aqueous Si-Si cleavage reaction between HF and the Si(OH)₃-SiH₂F cluster model of silicon, with 3 extra explicit water molecules and 1 M etchant, via an associative route
functional: ωB97M-V/SMD//B3LYP-D4
remark: this method missed its lab check
reactant complex (RC) electronic energy relative to infinitely separated reactants: -34.1 kJ mol⁻¹
TS1 electronic energy relative to infinitely separated reactants (Si-F bond forming, 2 H transfers): -15.4 kJ mol⁻¹
electronic energy of formation of the first intermediate (adduct) from the isolated reactants: -42.8 kJ mol⁻¹
TS2 electronic energy referenced to the free reactants (Si-Si bond-breaking step): 6.0 kJ mol⁻¹
Eel(INT2, bond cleaved, new group on the center) − Eel(separated reactants): -7.6 kJ mol⁻¹
E(TS3) − E(separated reactants) for the step with 3 H transfers: -0.8 kJ mol⁻¹

Cl loss from SiHCl₃* to give SiHCl₂* and Cl* on the Si-terminated (101̄2) facet of TaSi₂ already carrying 7.9 Br adatoms per nm², supercell area of 1.53 nm²
functional: r2SCAN+rVV10//rev-vdW-DF2
remark: the same calculation in rev-vdW-DF2 missed its lab check on clean surfaces' barriers; the layer has a lower arrangement that the search missed; the surface itself rearranges; the layer rearranges into a higher form than its reference, and a lower one may exist; may include a further rebuilding of the surface; only an estimate, as no saddle converged; it binds differently on the clean surface
transition-state destabilisation relative to the clean surface, both energies referenced to the gas (positive = less stable): 2.23 eV